{"compound": "(100) GaMgCu3GeO6 surface", "space_group": "C2", "method": "r²SCAN", "VBM depth below vacuum [eV]": 4.82}
{"compound": "(103) Mo2ThO8 surface", "space_group": "I4/m", "method": "r²SCAN", "VBM depth below vacuum [eV]": 8.87}
{"compound": "Li2ZrSnS4", "space_group": "P2/c", "system": "(010) surface", "method": "r²SCAN+D3", "VBM depth below vacuum [eV]": 5.01}
{"compound": "(10-10) Ag3YSi2O7 surface", "space_group": "P6_3/m", "method": "r²SCAN", "VBM depth below vacuum [eV]": 6.22}